First-principles data

LDA predicts that Ag₇PdAl (Imm2) (remark: doubtful: it includes the strain energy of another functional's geometry) has a mixing enthalpy with respect to I4/mmm Pd₈Al and I4/mmm Ag₈Al of -13.64 meV/atom.